Computed values

Within HSE06 hybrid DFT, Mg2Ga2PN in Imma is found to have a mean density of states in a window of roughly ±0.4 eV centred on EF of 0.116 states/eV per atom.
Nb5Mo in Cmmm was studied in HSE06 hybrid DFT, where its heat of formation equals 0.0 eV atom⁻¹.
CdHgBe4S6 in P3m1 was studied in DFT-LDA, where its calculated E_gap equals 0.5 eV.
Within HSE06 hybrid DFT, Sc2ZnIn in P4/mmm (applied [100]–[001] shear of +6.75%) is found to have a mean density of states in a window of roughly ±0.2 eV centred on EF of 0.506 states/eV per atom, a ⟨vF⟩ of 4.171 10⁵ m/s, a strain energy of 23.04 meV/atom and a shear component of the stress tensor of 5.270 GPa.
Mg5OSe4 in I-4m2 was studied in HSE06 hybrid DFT (remark: without LO-TO splitting), where its highest-frequency Γ mode without LO–TO splitting equals 426 cm-1.
Ca2HfTaSb4 in P2/m was studied in GGA-PBEsol, where its lowest zone-centre optic mode frequency (negative when imaginary) equals 34.17 cm-1.
Y2AgSi in Fm-3m was studied in rSCAN, where its mean atomic volume equals 23 Å3/atom.
TlScCdF6 in P312 was studied in r2SCAN meta-GGA, where its electron effective mass equals 0.70 m0.
Within r2SCAN meta-GGA, Nb3C in Cmcm is found to have a D_calc of 8.338 g cm⁻³, an average nearest-neighbour interatomic distance of 2.399 angstrom, a unit-cell parameter a of 3.257 angstrom, a b-axis lattice constant of 9.406 angstrom, a cell length c of 7.560 angstrom and an average distance from the Nb site to its first coordination shell of 2.772 angstrom.
Within GGA-PBEsol, MnPd2Pb in Fm-3m (+2.4% equibiaxial strain in (001)) (remark: doubtful) is found to have a strain energy of 2.151 meV/atom.
Ga2SSe2 in Imm2 (+2% biaxial strain in the (001) plane, other dimensions held) was studied in DFT-LDA, where its strain energy equals 5.256 meV/atom and its mean in-plane stress σ∥ (positive = tensile) equals 1.883 GPa.
Y4ScAlN6 in C2/m was studied in r2SCAN+D3(BJ)+SOC, where its calculated E_gap equals 0.7 eV.
Within GGA-PBEsol, full-Heusler VMn2Si (P = 7.5 GPa) is found to have a mean density of states in a window of roughly ±0.2 eV centred on EF of 0.798 states/eV per atom and a ⟨vF⟩ of 2.554 10⁵ m/s.
CdAlAsTe in R3m was studied in r2SCAN meta-GGA, where its electron effective mass equals 0.10 m0.
Nb2TiMo in F-43m was studied in GGA-PBEsol, where its bulk modulus B equals 186 GPa.
Within mBEEF, GaAl3N3P in Amm2 is found to have a mean atomic volume of 13 Å3/atom.
Sc4ZrCu in P4/mmm was studied in SevenNet-l3i5 (machine-learned potential), where its elastic stiffness c44 equals 29.93 GPa, its Poisson's ratio from the Hill-averaged bulk and shear moduli equals 0.357, its speed of sound (longitudinal, polycrystalline) equals 4.965 km/s, its S-wave velocity of the polycrystalline material equals 2.342 km/s and its Debye temperature from elastic wave velocities equals 279.8 K.
Within r2SCAN meta-GGA, Nb2PtPd in I4/mmm (on the lattice of Nb2PtNi) is found to have a room-temperature resistivity of 9 uOhm cm.
La3CuGe3 in Imm2 (-3% equibiaxial strain in (001)) was studied in GGA-PBEsol, where its lowest zone-centre optic mode frequency (negative when imaginary) equals 56.25 cm-1.
Within DFT-LDA, Ba3SrGa4Si4 in P-6m2 is found to have a mean atomic volume of 25 Å3/atom.
PbMoSe4 in I4_1/a was studied in PET-OMat-S (machine-learned potential), where its heat of formation equals -0.3 eV atom⁻¹.
Within r2SCAN meta-GGA, Ir4Cu3 in R3 (P = 5 GPa) is found to have a unit-cell parameter a of 6.961 angstrom, a cell length c of 6.504 angstrom, a D_calc of 17.51 g cm⁻³, an average nearest-neighbour interatomic distance of 2.601 angstrom, a shortest bond length from Ir to its first coordination sphere of 2.615 angstrom and a longest Ir bond length in the first coordination shell of 2.662 angstrom.
Ti2BN in Cmcm was studied in GGA-PBEsol, where its lowest zone-centre optic mode frequency (negative when imaginary) equals 176.7 cm-1.
GaAl4As4Bi in I-4m2 was studied in GGA-PBEsol, where its electron effective mass equals 0.07 m0.